First-principles data

r²SCAN run on Hf3Co8Ga (R3m) finished: Hf 5d projected DOS at the Fermi level (states/eV per Hf atom) = 0.41, Co 3d projected DOS at the Fermi level (states/eV per Co atom) = 0.99, Ga 4s projected DOS at the Fermi level (states/eV per Ga atom) = 0.046, Ga 4p projected DOS at the Fermi level (states/eV per Ga atom) = 0.30
GW (G₀W₀@r2SCAN) run on orthorhombic CuO4V (Imma) finished: quasiparticle residue at the top of the valence band = 0.65, Z(CBM) = 0.65
r²SCAN run on tetragonal GaSi3W2 (P4mm) finished: W 5d projected DOS at the Fermi level (states/eV per W atom) = 0.74, Ga 4s projected DOS at the Fermi level (states/eV per Ga atom) = 0.010, Ga 4p projected DOS at the Fermi level (states/eV per Ga atom) = 0.064, Si 3p projected DOS at the Fermi level (states/eV per Si atom) = 0.058
r²SCAN run on tetragonal InRh5Si2Y2 (P4/mbm) finished: Y 4d projected DOS at the Fermi level (states/eV per Y atom) = 0.30, Rh 4d projected DOS at the Fermi level (states/eV per Rh atom) = 0.25, In 5s projected DOS at the Fermi level (states/eV per In atom) = 0.037, In 5p projected DOS at the Fermi level (states/eV per In atom) = 0.17, Si 3p projected DOS at the Fermi level (states/eV per Si atom) = 0.13
r2SCAN+rVV10 shifted to the HSE06 gap run on monoclinic C12H12O4 (C2/m) finished: long-wavelength index of refraction = 1.64, electronic part of the relative permittivity (εel) = 2.69, index of refraction at 589 nm = 1.66, long-wavelength birefringence = 0.118, birefringence at 589 nm = 0.126, νd = 58
r²SCAN run on MgPd2Al2 (P-3m1) finished: reflection dip wavelength λ_dip = 520 nm, minimum reflectance of the dip = 39 %
r2SCAN+rVV10 run on monoclinic Fe2S3Ta (P2_1/m) finished: local magnetic moment on Ta = -0.31 μB
r²SCAN run on WPdB (Cmcm) finished: reflection dip wavelength λ_dip = 400 nm, minimum reflectance of the dip = 51 %
r2SCAN+U+rVV10 run on trigonal Cl6CsVY (P312) finished: minimum vanadium–chlorine bond distance d_min = 2.51 angstrom, minimum yttrium–chlorine bond distance d_min = 2.64 angstrom, minimum cesium–chlorine bond distance d_min = 3.42 angstrom
r²SCAN run on monoclinic C2EuO6Tl (C2/c) finished: convex hull distance ΔE_hull = 0.0 meV per atom, cohesive energy of the solid = 5.56 eV/atom, crystal density = 5.63 g/cc, ΔHf (incl. SOC) = -1.896 eV/atom
r2SCAN+rVV10 shifted to the HSE06 gap run on hexagonal Br3FrMg (P6_3/mmc) finished: long-wavelength index of refraction = 1.80, electronic part of the relative permittivity (εel) = 3.23, index of refraction at 589 nm = 1.83, long-wavelength birefringence = 0.002, birefringence at 589 nm = 0.002, νd = 39
r²SCAN run on tetragonal ordered Ba0.5Ca2.5Mg2 (P4/mmm) finished: volume = 36 Å³ per atom
r²SCAN run on Hf4AgAu (P4/mmm) finished: Bader volume averaged over Hf sites = 17.9 Å^3, Bader volume averaged over Ag sites = 23.3 Å^3, Bader volume averaged over Au sites = 24.6 Å^3
r²SCAN run on cubic CrGaNiRu (F-43m) finished: volume = 13 Å³ per atom
r2SCAN+rVV10 run on orthorhombic Cl9PTe (Ima2) finished: convex hull distance ΔE_hull = 0.0 meV per atom, cohesive energy of the solid = 2.47 eV/atom, crystal density = 2.61 g/cc, ΔHf (incl. SOC) = -0.843 eV/atom
r²SCAN run on tetragonal CuLi2Sn2 (I4_1/amd) finished: reflection dip wavelength λ_dip = 650 nm, minimum reflectance of the dip = 27 %
r2SCAN+rVV10 run on monoclinic P2PoRb (P2_1/m) finished: computed direct band gap with SOC = 1.02 eV
r²SCAN run on orthorhombic CrCuHfS4 (Imma) finished: principal EFG component Vzz at the Cu site = -2.11 ×10²¹ V/m², η of the EFG at Cu = 0.78, magnitude of CQ(Cu) = 11.2 MHz, highest nuclear quadrupole resonance frequency of copper = 6.15 MHz, principal EFG component Vzz at the Cr site = -1.15 ×10²¹ V/m², η of the EFG at Cr = 0.74
r²SCAN run on hexagonal As2Mn3SiTi3 (P-62m) finished: spectral reflectance R(λ) at 450 nm = 46 %, spectral reflectance R(λ) at 550 nm = 52 %, spectral reflectance R(λ) at 633 nm = 58 %, spectral reflectance R(λ) at 650 nm = 57 %
r²SCAN run on orthorhombic La2Ni5Si4 (Fmmm) finished: unscreened plasma frequency = 3.75 eV, √⟨v_F²⟩ = 3.45 ×10⁵ m/s, bulk resistivity × electron mean free path = 12.7 ×10⁻¹⁶ Ω m², ωp,min = 3.44 eV, largest principal plasma frequency = 4.22 eV, ρλ along the most favorable axis = 9.91 ×10⁻¹⁶ Ω m²
r²SCAN run on tetragonal Co7Fe (P4/mmm) finished: principal EFG component Vzz at the Fe site = -0.16 ×10²¹ V/m², η of the EFG at Fe = 0.00
r²SCAN run on monoclinic Al2Zn4Zr3 (C2/m) finished: interband part of Im ε(ω) at a photon energy of 3 eV = 12, interband part of Im ε(ω) at a photon energy of 5 eV = 12
r2SCAN+rVV10 run on monoclinic CePmRb2S4 (P2/m) finished: net magnetisation (Pm-4f moments not included) = 1 μB per formula unit, magnetisation without the promethium 4f contribution = 0.050 T
r²SCAN run on hexagonal MnNi6Zn (P-6m2) finished: bulk modulus = 185 GPa